Computed values

r2SCAN meta-GGA gives rhombohedral Ca2RhCu3 (R-3m) a shear elastic modulus of 37 GPa and a Young's modulus E of 98 GPa.

r2SCAN meta-GGA gives Eu2In3Al (P3m1) a shear elastic modulus of 38 GPa and a Young's modulus E of 89 GPa.

r2SCAN meta-GGA predicts that triclinic Ca4FeZr4Ge7O28 (P1) has a shear elastic modulus of 47 GPa and a Young's modulus E of 124 GPa.

r2SCAN meta-GGA predicts that orthorhombic Sc2CuSe (Cmcm) has a shear elastic modulus of 46 GPa and a Young's modulus E of 118 GPa.

r2SCAN meta-GGA predicts that Be7TlSn8As16 (I-4) has a shear elastic modulus of 33 GPa and a Young's modulus E of 84 GPa.

r2SCAN meta-GGA gives orthorhombic TbFeAl (Amm2) a shear elastic modulus of 55 GPa and a Young's modulus E of 133 GPa.

r2SCAN meta-GGA gives rhombohedral Fe3Si2 (R-3m) a shear elastic modulus of 95 GPa and a Young's modulus E of 237 GPa.

r2SCAN meta-GGA gives hexagonal LuCo3CuB (P6/mmm) a shear elastic modulus of 74 GPa and a Young's modulus E of 192 GPa.

r2SCAN+rVV10 gives cubic AuIn15As16 (I-43m) a shear elastic modulus of 20 GPa and a Young's modulus E of 55 GPa.

r2SCAN meta-GGA predicts that tetragonal Gd4SiS3 (I4/mmm) has a shear elastic modulus of 56 GPa and a Young's modulus E of 138 GPa.

r2SCAN meta-GGA gives Ba2SrMoO6 (P21/c) a shear elastic modulus of 37 GPa and a Young's modulus E of 101 GPa.

r2SCAN+rVV10 gives rhombohedral Ag3Sb4Te8 (R-3m) a shear elastic modulus of 21 GPa and a Young's modulus E of 56 GPa.

r2SCAN meta-GGA gives hexagonal HfTi2 (P6/mmm) a shear elastic modulus of 65 GPa and a Young's modulus E of 161 GPa.

r2SCAN meta-GGA predicts that cubic Y15MoAu16 (Fm-3m) has a shear elastic modulus of 32 GPa and a Young's modulus E of 87 GPa.

r2SCAN+U gives rhombohedral MgVO2 (R-3m) a shear elastic modulus of 121 GPa and a Young's modulus E of 295 GPa.

r2SCAN meta-GGA gives cubic Sc6Mg2N (Fm-3m) a shear elastic modulus of 47 GPa and a Young's modulus E of 114 GPa.

r2SCAN meta-GGA gives cubic ZrCu4Ag (F-43m) a shear elastic modulus of 69 GPa and a Young's modulus E of 180 GPa.

r2SCAN meta-GGA predicts that hexagonal YNbN2 (P63/mmc) has a shear elastic modulus of 167 GPa and a Young's modulus E of 409 GPa.

r2SCAN meta-GGA gives NaSr2Ga7 (C222) a shear elastic modulus of 28 GPa and a Young's modulus E of 71 GPa.

r2SCAN meta-GGA gives triclinic Ba3Sb2O6 (P-1) a shear elastic modulus of 20 GPa and a Young's modulus E of 53 GPa.

DFT (PBEsol) predicts that orthorhombic Sc4HfN5 (Immm) has a shear elastic modulus of 178 GPa and a Young's modulus E of 423 GPa.

r2SCAN meta-GGA gives tetragonal Ti3Ni2Zn3 (P4/mmm) a shear elastic modulus of 55 GPa and a Young's modulus E of 144 GPa.

r2SCAN+rVV10 gives triclinic RhCd12As23 (P1) a shear elastic modulus of 20 GPa and a Young's modulus E of 52 GPa.

r2SCAN+rVV10 predicts that tetragonal RaTaO2N (P4/mmm) has a shear elastic modulus of 137 GPa and a Young's modulus E of 336 GPa.

r2SCAN meta-GGA gives tetragonal Cu3GeS4 (I-42m) a shear elastic modulus of 34 GPa and a Young's modulus E of 90 GPa.

r2SCAN meta-GGA gives triclinic Pd15ReSe32 (P-1) a shear elastic modulus of 28 GPa and a Young's modulus E of 73 GPa.

r2SCAN meta-GGA predicts that tetragonal Mn2Al (I4/mmm) has a shear elastic modulus of 76 GPa and a Young's modulus E of 176 GPa.

r2SCAN+rVV10 gives tetragonal Nb5Ge3 a shear elastic modulus of 117 GPa and a Young's modulus E of 293 GPa.

r2SCAN meta-GGA predicts that monoclinic Sc2Ti2N3 (C2/m) has a shear elastic modulus of 138 GPa and a Young's modulus E of 333 GPa.

r2SCAN+rVV10 predicts that Rb4SrI6 (R-3c) has a shear elastic modulus of 7 GPa and a Young's modulus E of 17 GPa.

r2SCAN meta-GGA gives orthorhombic Ta4GaB (Cmcm) a shear elastic modulus of 104 GPa and a Young's modulus E of 269 GPa.

r2SCAN+rVV10 predicts that orthorhombic Y3GaO (Cmcm) has a shear elastic modulus of 59 GPa and a Young's modulus E of 144 GPa.